We ran r2SCAN+D3(BJ) on Zr3S3Se2Te in P3m1 and found that its heat of formation is -1.6 eV per atom. We ran MS-B86bl on AlHBrI in P3̄m1, no. 164 (remark: doubtful: it includes the strain energy of another functional's geometry) and found that its heat of formation is 0.0 eV per atom. When Ta8Sb in I4/mmm is calculated with HSE06, the heat of formation is -0.1 eV per atom. We ran vdW-DF-cx on Cs₂LuScTe₄ in R3̄m, no. 166 (remark: doubtful: it includes the strain energy of another functional's geometry) and found that its heat of formation is -1.4 eV per atom.